Formula & Space group & Case & Functional & Remark & Result \\
\hline
ordered HfNI₀.₅Cl₀.₅(001) surface & P2₁/m, no. 11 & - & r2SCAN+D4 & - & surface energy 0.1 J/m2 \\
CaKP & Pnma, no. 62 & - & a calculation of Eu²⁺'s light (r2SCAN+U ΔSCF and a learned potential's force constants) & - & width of Eu²⁺'s emission band at 300 K 225 meV \\
Rh₂ThP₂ & P4/nmm, no. 129 & - & PBEsol & - & magnetic moment 0.0 μB/atom \\
ordered Rb₀.₅K₀.₅AlGe & P4mm, no. 99 & - & r2SCAN & - & formation energy -0.3 eV/atom \\
Cs2CdP2O7 & Pnma & ion: Mn2+ & r2SCAN+U, scaled to measurement & - & energy of Mn²⁺'s emission from r2SCAN+U 2.00 eV \\
MgZnSeS & P3m1 & - & r2SCAN & - & electronic permittivity by r2SCAN 4.92 \\
H|Si2|H at +2.1% strain with 25×10¹² holes per cm² & - & - & LDA (charged gate) & - & Stark shift of the gap -5 meV; capacitance-equivalent thickness 1.68 nm \\
InScSeBr₂ & Pnma, no. 62 & - & HSE06 & - & calculated least direct gap 2.44 eV \\
ilmenite magnesium metastannate(0001) surface & - & against: InP & HSE06, with the vacuum from r2SCAN+rVV10 & - & ionisation energy by HSE06 6.90 eV; electron affinity by HSE06 2.34 eV \\
Cu₄Pr₃Ge₄(011) surface & Immm, no. 71 & - & r2SCAN & on (011), nearest to Ge and Pr & barrier to splitting gaseous H2 in r2SCAN 0.21 eV; barrier to splitting adsorbed H2 in r2SCAN 0.38 eV; transition-state energy for splitting H2 in r2SCAN 0.21 eV; energy of H2's fragments side by side in r2SCAN 0.03 eV \\
SbO₅As & C2/c, no. 15 & - & HSE06 & - & calculated band gap 4.1 eV \\
Li₄AsCl & I4₁/a, no. 88 & - & r2SCAN & - & magnetic moment 0.0 μB/atom \\